Calculated properties

HISS run on Si dangling bond (backed by two Si and one O) with added H near the interface of Al-doped HfO2/SiO2 on Si(001), 0.5 Å into the Si from interface 4, the lower (001) face of Si against SiO2 (remark: one site in one model; shallow levels aren't counted; a lower structure may be missing) finished: Fermi-level-independent charge state within the band gap of Si = 0.00 e